Calculated properties

GGA-PBEsol run on La3Al3N2O6 (space group Cm), +3% uniaxial strain along [010] finished: unit-cell parameter a = 12.05 Å, lattice parameter b = 6.021 Å, c-axis length = 7.112 Å, ρ = 4.888 g/cm3, average nearest-neighbor distance = 1.923 Å, min. La–1NN distance = 2.301 Å
GGA-PBE run on Cd3 Mn1 S4 (space group Amm2) finished: unit-cell parameter a = 4.142 Å, lattice parameter b = 8.265 Å, c-axis length = 11.69 Å, ρ = 4.319 g/cm3, average nearest-neighbor distance = 2.492 Å